Computed values

Compound	System	Theory	Bader charge of the reacting Ru atom at the transition state [e]	Bader charge of the reacting C atom at the transition state [e]	Bader charge of the reacting H atom at the transition state [e]
clean Ru(0001) surface	reaction Hf(NMe2)4 → C8H23HfN4* + H* (by C-H scission; Hf(NMe2)4 = tetrakis(dimethylamido)hafnium) at a full inhibitor layer of aniline (bound by aniline → C6H6N* + ½ H2; 1.9 per nm²), simulation cell cross-section 1.57 nm²	r2SCAN+rVV10	-0.01	0.52	-0.16